crystal; case; method; remark; stable charge q for EV ≤ EF ≤ EC of Si [e]
interstitial H near the interface of SiO2 on Si(001) under 1.5% biaxial compression; 1.4 Å into the amorphous SiO2 from interface 1, bonded to 1 Si at charge +1, bonded to 1 O at charge -1; TASK; "one site in one model; shallow levels aren't counted"; 1